compound  symmetry  system  method  result
Ag₂W₂O₇ (silver tungsten oxide)  P-1, no. 2  -  r2SCAN  magnetization M 0.00 μB/atom
rock-salt ScN  Fm-3m  no spin  r2SCAN  G 169 GPa; E-modulus 401 GPa